* HfZrO4 (P-1), W on Zr's site, an ordered alloy: r2SCAN with HSE06 band edges (remark: spin-orbit coupling matters here, and is left out; less sure for a partly filled d or f shell; the host's gap may be too narrow) trap level E<sub>t</sub> − E<sub>v</sub> (1+/2+) 2.85 eV, trap depth E<sub>c</sub> − E<sub>t</sub> (1+/2+) 2.53 eV, trap level E<sub>t</sub> − E<sub>v</sub> (0/1+) 3.40 eV, trap depth E<sub>c</sub> − E<sub>t</sub> (0/1+) 1.98 eV, trap level E<sub>t</sub> − E<sub>v</sub> (1-/0) 5.00 eV, trap depth E<sub>c</sub> − E<sub>t</sub> (1-/0) 0.38 eV
* rutile TiO<sub>2</sub>, zinc interstitial (Zn<sub>i</sub>): r2SCAN with HSE06 band edges + a polaron self-interaction correction (remark: a lower state may be missing; the host's gap is unsure) trap level E<sub>t</sub> − E<sub>v</sub> (1+/2+) 3.24 eV, trap depth E<sub>c</sub> − E<sub>t</sub> (1+/2+) 0.14 eV
* N_O in amorphous In-Ga-Zn-O (In:Ga:Zn = 3:2:1), host O site with Ga/Zn/In/In neighbours originally at 1.89/1.94/2.18/2.49 Å: r²SCAN (remark: a learned potential made the glass; not checked against measurements, and a related check on crystals missed; one site in one model) trap level E<sub>t</sub> − E<sub>v</sub> (1-/1+) 0.68 eV
* β-Si<sub>3</sub>N<sub>4</sub>, aluminum interstitial (Al<sub>i</sub>): HSE06 (remark: a lower state may be missing; the guest may have taken a host atom's site; the host's gap may be too narrow; this method missed its lab check) trap level E<sub>t</sub> − E<sub>v</sub> (0/1+) 3.11 eV, trap depth E<sub>c</sub> − E<sub>t</sub> (0/1+) 2.66 eV, trap level E<sub>t</sub> − E<sub>v</sub> (1-/0) 4.14 eV, trap depth E<sub>c</sub> − E<sub>t</sub> (1-/0) 1.62 eV, trap level E<sub>t</sub> − E<sub>v</sub> (3-/1-) 4.95 eV, trap depth E<sub>c</sub> − E<sub>t</sub> (3-/1-) 0.81 eV
* hawleyite (CdS), zirconium incorporated on the cadmium sublattice (Zr<sub>Cd</sub>): HSE06 (remark: less sure for a partly filled d or f shell) trap level E<sub>t</sub> − E<sub>v</sub> (1+/2+) 1.92 eV, trap depth E<sub>c</sub> − E<sub>t</sub> (1+/2+) 0.19 eV
* GaInZnO<sub>4</sub> (R3m), barium incorporated on the zinc sublattice (Ba<sub>Zn</sub>): DD-RSH-CAM (remark: the host's gap may be too wide) trap level E<sub>t</sub> − E<sub>v</sub> (0/1+) 1.41 eV, trap depth E<sub>c</sub> − E<sub>t</sub> (0/1+) 3.06 eV
* polar orthorhombic HfO<sub>2</sub> (Pca2<sub>1</sub>), hydrogen interstitial (H<sub>i</sub>), charge-state-specific ground-state geometry: HSE06 (remark: not checked against measurements) trap level E<sub>t</sub> − E<sub>v</sub> (1-/1+) 4.06 eV, pressure coefficient of the energy separation from the VBM up to the (+1/-1) level 4 meV/GPa, d(E<sub>C</sub> − E<sub>T</sub>)/dp, +1/-1 level 4 meV/GPa
* 2H-WSe<sub>2</sub>, rhenium incorporated on the tungsten sublattice (Re<sub>W</sub>): DD-RSH-CAM (remark: spin-orbit coupling matters here, and is left out; less sure for a partly filled d or f shell) trap level E<sub>t</sub> − E<sub>v</sub> (0/1+) 1.02 eV, trap depth E<sub>c</sub> − E<sub>t</sub> (0/1+) 0.49 eV
* B-Ta<sub>2</sub>O<sub>5</sub> (C2/c), fluorine interstitial (F<sub>i</sub>): HSE06 (remark: a lower state may be missing; the guest may have taken a host atom's site; a charge may not be stable; the host's gap is unsure; this method missed its lab check) trap level E<sub>t</sub> − E<sub>v</sub> (2+/3+) 1.39 eV, trap depth E<sub>c</sub> − E<sub>t</sub> (2+/3+) 3.37 eV, trap level E<sub>t</sub> − E<sub>v</sub> (1+/2+) 1.55 eV, trap depth E<sub>c</sub> − E<sub>t</sub> (1+/2+) 3.21 eV
* alpha-GaN, molybdenum interstitial (Mo<sub>i</sub>), total magnetic moment 0 μB for q = +4 and 1 μB for q = +3, metastable configuration at q = +3: HISS (remark: a lower electronic state was found; an unsure charge correction; this method missed its lab check) trap level E<sub>t</sub> − E<sub>v</sub> (3+/4+) 1.25 eV, trap depth E<sub>c</sub> − E<sub>t</sub> (3+/4+) 2.80 eV
* diamond cubic Si, aluminum substitutional adjacent to the iron interstitial (Al<sub>Si</sub>–Fe<sub>i</sub>), charge-state-specific ground-state geometry: r²SCAN (remark: one charge would lose its carrier to a band) trap level E<sub>t</sub> − E<sub>v</sub> (0/1+) -0.01 eV, pressure coefficient of the energy separation from the VBM up to the (+1/0) level -10 meV/GPa, d(E<sub>C</sub> − E<sub>T</sub>)/dp, +1/0 level -8 meV/GPa
* C-type Y<sub>2</sub>O<sub>3</sub>, phosphorus incorporated on the oxygen sublattice (P<sub>O</sub>): G0W0 from r2SCAN + r2SCAN relaxation energies (remark: the host's gap may be too narrow; not converged with the cell's size; not checked against measurements) trap level E<sub>t</sub> − E<sub>v</sub> (1-/1+) 3.74 eV
* C (Fd-3m), Ni on C's site: r2SCAN with HSE06 band edges (remark: less sure for a partly filled d or f shell; the host's gap may be too narrow; this method missed its lab check) trap level E<sub>t</sub> − E<sub>v</sub> (0/1+) 1.78 eV, trap depth E<sub>c</sub> − E<sub>t</sub> (0/1+) 3.52 eV, trap level E<sub>t</sub> − E<sub>v</sub> (1-/0) 2.72 eV, trap depth E<sub>c</sub> − E<sub>t</sub> (1-/0) 2.58 eV, trap level E<sub>t</sub> − E<sub>v</sub> (2-/1-) 4.86 eV, trap depth E<sub>c</sub> − E<sub>t</sub> (2-/1-) 0.44 eV; vs experimental value: C (diamond, Fd-3m): defect level above the valence band = 3 eV (for Ni, substitutional Ni, 0/- transition (acceptor), photo-EPR)
* hexagonal La<sub>2</sub>O<sub>3</sub> (P-3m1), rhodium incorporated on the lanthanum sublattice (Rh<sub>La</sub>): r2SCAN with HSE06 band edges (remark: less sure for a partly filled d or f shell; r2SCAN misplaces the host's 4f levels; the host's gap may be too narrow) trap level E<sub>t</sub> − E<sub>v</sub> (2+/3+) 1.05 eV, trap depth E<sub>c</sub> − E<sub>t</sub> (2+/3+) 4.23 eV, trap level E<sub>t</sub> − E<sub>v</sub> (1-/0) 2.34 eV, trap depth E<sub>c</sub> − E<sub>t</sub> (1-/0) 2.95 eV, trap level E<sub>t</sub> − E<sub>v</sub> (2-/1-) 2.91 eV, trap depth E<sub>c</sub> − E<sub>t</sub> (2-/1-) 2.37 eV
* In at the Sn site of monolayer SnS in its puckered, phosphorene-type phase (free-standing): dielectric-dependent range-separated hybrid r2SCAN (remark: one charge is never the lowest in HSE06 (negative U); such values missed their lab check) trap level E<sub>t</sub> − E<sub>v</sub> (0/1+) 1.40 eV, trap depth E<sub>c</sub> − E<sub>t</sub> (0/1+) 1.69 eV, (+1/0) charge transition level relative to the vacuum level -4.27 eV, trap level E<sub>t</sub> − E<sub>v</sub> (1-/0) 1.48 eV, trap depth E<sub>c</sub> − E<sub>t</sub> (1-/0) 1.60 eV, (0/-1) charge transition level relative to the vacuum level -4.19 eV
* anosovite-type Ta<sub>3</sub>N<sub>5</sub>, zirconium incorporated on the tantalum sublattice (Zr<sub>Ta</sub>), 4c site, 6-fold coordinated by nitrogen, average site–N distance 2.08 Å: DD-RSH-CAM (remark: less sure for a partly filled d or f shell; this method missed its lab check) trap level E<sub>t</sub> − E<sub>v</sub> (1-/3+) 0.86 eV, trap depth E<sub>c</sub> − E<sub>t</sub> (1-/3+) 1.44 eV
* an extra Cu atom in amorphous ZnSnO3, mean over cells' lowest sites: PBEsol on r2SCAN geometries (remark: not checked against measurements; a learned potential made the glass) trap level E<sub>t</sub> − E<sub>v</sub> (1+/2+) 0.44 eV
* Ir substitutional at the Mo site of freestanding single-layer 2H-MoTe<sub>2</sub>: r2SCAN+rVV10 (remark: such values missed their lab check) trap level E<sub>t</sub> − E<sub>v</sub> (1+/2+) -0.33 eV, trap depth E<sub>c</sub> − E<sub>t</sub> (1+/2+) 1.50 eV, (+2/+1) charge transition level relative to the vacuum level -5.40 eV, trap level E<sub>t</sub> − E<sub>v</sub> (0/1+) 0.29 eV, trap depth E<sub>c</sub> − E<sub>t</sub> (0/1+) 0.88 eV, (+1/0) charge transition level relative to the vacuum level -4.78 eV
* wurtzite AlN (P63mc), W on Al's site: HSE06 (remark: spin-orbit coupling matters here, and is left out; less sure for a partly filled d or f shell; the host's gap may be too narrow) trap level E<sub>t</sub> − E<sub>v</sub> (2+/3+) 1.66 eV, trap depth E<sub>c</sub> − E<sub>t</sub> (2+/3+) 3.94 eV, trap level E<sub>t</sub> − E<sub>v</sub> (1+/2+) 2.26 eV, trap depth E<sub>c</sub> − E<sub>t</sub> (1+/2+) 3.34 eV, trap level E<sub>t</sub> − E<sub>v</sub> (0/1+) 4.07 eV, trap depth E<sub>c</sub> − E<sub>t</sub> (0/1+) 1.53 eV
* 3C-SiC, scandium incorporated on the silicon sublattice (Sc<sub>Si</sub>): HSE06 (remark: less sure for a partly filled d or f shell; not checked against measurements) trap level E<sub>t</sub> − E<sub>v</sub> (1-/0) 0.55 eV, trap depth E<sub>c</sub> − E<sub>t</sub> (1-/0) 1.68 eV; vs experimental value: SiC (6H, P63mc): defect level above the valence band = 0.24 eV (for Sc, acceptor), defect level above the valence band = 0.24 eV (for Sc, acceptor, thermal ionisation)
* single O adatom on a freestanding 1T-SnS<sub>2</sub> monolayer: rev-vdW-DF2 (remark: the same atoms are lower as another defect; such values missed their lab check) trap level E<sub>t</sub> − E<sub>v</sub> (0/2+) -0.12 eV, trap depth E<sub>c</sub> − E<sub>t</sub> (0/2+) 1.60 eV, (+2/0) charge transition level relative to the vacuum level -7.06 eV
* ZrO<sub>2</sub> (P4<sub>2</sub>/nmc), barium incorporated on the zirconium sublattice (Ba<sub>Zr</sub>): r2SCAN with HSE06 band edges (remark: the host's gap may be too narrow; the carriers probably lie mostly on the host's atoms) trap level E<sub>t</sub> − E<sub>v</sub> (2-/0) 1.72 eV, trap depth E<sub>c</sub> − E<sub>t</sub> (2-/0) 3.99 eV
* Se adatom on free-standing monolayer 2H-MoSe<sub>2</sub>: r2SCAN+rVV10+SOC (remark: such values missed their lab check) trap level E<sub>t</sub> − E<sub>v</sub> (1-/0) 1.82 eV, trap depth E<sub>c</sub> − E<sub>t</sub> (1-/0) -0.36 eV, (0/-1) charge transition level relative to the vacuum level -3.66 eV
* corundum (Al<sub>2</sub>O<sub>3</sub>), iridium incorporated on the aluminum sublattice (Ir<sub>Al</sub>), overall spin moment 2 μB when the defect charge is +2, 1 μB when it is +1: HSE06 trap level E<sub>t</sub> − E<sub>v</sub> (1+/2+) 1.11 eV, trap depth E<sub>c</sub> − E<sub>t</sub> (1+/2+) 7.01 eV